First-principles data

In4Ba6NHOF24 (space group #1), start: r²SCAN | G0W0@r2SCAN | minimum direct G0W0 band gap (r2SCAN starting point): 5.51 eV | direct QP gap minus fundamental QP gap (G_0W_0 from r2SCAN): 0.11 eV
In3Sc3N2O2F20 (space group #2), start: r²SCAN | G0W0@r2SCAN | minimum direct G0W0 band gap (r2SCAN starting point): 6.97 eV | direct QP gap minus fundamental QP gap (G_0W_0 from r2SCAN): 0.00 eV
SnGe7P16 (space group #6) | G0W0@r2SCAN | minimum direct G0W0 band gap (r2SCAN starting point): 1.82 eV | direct QP gap minus fundamental QP gap (G_0W_0 from r2SCAN): 0.00 eV
TiAl6Li3Cs5F30 (space group #8) | G0W0@r2SCAN | minimum direct G0W0 band gap (r2SCAN starting point): 6.41 eV | direct QP gap minus fundamental QP gap (G_0W_0 from r2SCAN): 0.01 eV
Ti2K5F13 (space group #8) | G0W0@r2SCAN | minimum direct G0W0 band gap (r2SCAN starting point): 7.99 eV | direct QP gap minus fundamental QP gap (G_0W_0 from r2SCAN): 0.00 eV
TiGeNOF9 (space group #198), start: r²SCAN | G0W0@r2SCAN | minimum direct G0W0 band gap (r2SCAN starting point): 7.76 eV | direct QP gap minus fundamental QP gap (G_0W_0 from r2SCAN): 0.02 eV
H12O2KV3F24 (space group #148), start: r²SCAN | G0W0@r2SCAN | minimum direct G0W0 band gap (r2SCAN starting point): 7.51 eV | direct QP gap minus fundamental QP gap (G_0W_0 from r2SCAN): 0.00 eV
Ti3K3N5 (space group #36), start: r²SCAN | G0W0@r2SCAN | minimum direct G0W0 band gap (r2SCAN starting point): 3.29 eV | direct QP gap minus fundamental QP gap (G_0W_0 from r2SCAN): 0.10 eV
PmS2 (space group #14) | G0W0@r2SCAN (remark: 4f levels left out) | minimum direct G0W0 band gap (r2SCAN starting point): 2.15 eV | direct QP gap minus fundamental QP gap (G_0W_0 from r2SCAN): 0.74 eV
Pt2AgS3 (space group #164) | G0W0@r2SCAN | minimum direct G0W0 band gap (r2SCAN starting point): 0.80 eV | direct QP gap minus fundamental QP gap (G_0W_0 from r2SCAN): 0.18 eV
NaLiB4O7 (lithium sodium tetraborate) (space group #43) | G0W0@r2SCAN | minimum direct G0W0 band gap (r2SCAN starting point): 9.58 eV | direct QP gap minus fundamental QP gap (G_0W_0 from r2SCAN): 0.00 eV
HfBaSe3 (space group #62), start: r²SCAN | G0W0@r2SCAN | minimum direct G0W0 band gap (r2SCAN starting point): 1.52 eV | direct QP gap minus fundamental QP gap (G_0W_0 from r2SCAN): 0.00 eV
BaV2O2F8 (space group P-1) | G0W0@r2SCAN | minimum direct G0W0 band gap (r2SCAN starting point): 7.69 eV | direct QP gap minus fundamental QP gap (G_0W_0 from r2SCAN): 0.01 eV
HgCs2S2 (space group #12), start: r²SCAN | G0W0@r2SCAN | minimum direct G0W0 band gap (r2SCAN starting point): 4.14 eV | direct QP gap minus fundamental QP gap (G_0W_0 from r2SCAN): 0.14 eV
K4Mo2O9 (space group #8) | G0W0@r2SCAN | minimum direct G0W0 band gap (r2SCAN starting point): 6.47 eV | direct QP gap minus fundamental QP gap (G_0W_0 from r2SCAN): 0.00 eV
BeCN2 (space group #166) | G0W0@r2SCAN | minimum direct G0W0 band gap (r2SCAN starting point): 6.47 eV | direct QP gap minus fundamental QP gap (G_0W_0 from r2SCAN): 0.33 eV
AlOF (aluminum oxyfluoride) (space group #31) | G0W0@r2SCAN | minimum direct G0W0 band gap (r2SCAN starting point): 8.49 eV | direct QP gap minus fundamental QP gap (G_0W_0 from r2SCAN): 0.00 eV
TaCsS4 (space group #4) | G0W0@r2SCAN | minimum direct G0W0 band gap (r2SCAN starting point): 2.17 eV | direct QP gap minus fundamental QP gap (G_0W_0 from r2SCAN): 0.12 eV
SnCa2I3 (space group #156), start: r²SCAN | G0W0@r2SCAN | minimum direct G0W0 band gap (r2SCAN starting point): 1.84 eV | direct QP gap minus fundamental QP gap (G_0W_0 from r2SCAN): 0.10 eV
CsCuTe4 (space group P212121), start: r²SCAN | G0W0@r2SCAN | minimum direct G0W0 band gap (r2SCAN starting point): 1.09 eV | direct QP gap minus fundamental QP gap (G_0W_0 from r2SCAN): 0.14 eV
N2H8Rb3Al4TaF22 (space group #1) | G0W0@r2SCAN | minimum direct G0W0 band gap (r2SCAN starting point): 9.88 eV | direct QP gap minus fundamental QP gap (G_0W_0 from r2SCAN): 0.02 eV
P2O5 (phosphorus pentoxide) (space group #82) | G0W0@r2SCAN | minimum direct G0W0 band gap (r2SCAN starting point): 9.48 eV | direct QP gap minus fundamental QP gap (G_0W_0 from r2SCAN): 0.05 eV
TcMo5SrK9O24 (space group #1), start: r²SCAN | G0W0@r2SCAN | minimum direct G0W0 band gap (r2SCAN starting point): 6.11 eV | direct QP gap minus fundamental QP gap (G_0W_0 from r2SCAN): 0.01 eV
AlO4N (space group #169), start: r²SCAN | G0W0@r2SCAN | minimum direct G0W0 band gap (r2SCAN starting point): 7.95 eV | direct QP gap minus fundamental QP gap (G_0W_0 from r2SCAN): 0.14 eV